* TiPd12Sn3 in P4/mmm, No. 123: DFT (r2SCAN) Im ε_inter at ħω = 0.5 eV 49, Im ε_inter at ħω = 0.75 eV 45, Im ε_inter at ħω = 1 eV 45, Im ε_inter at ħω = 1.25 eV 53, Im ε_inter at ħω = 1.5 eV 46, Im ε_inter at ħω = 2 eV 37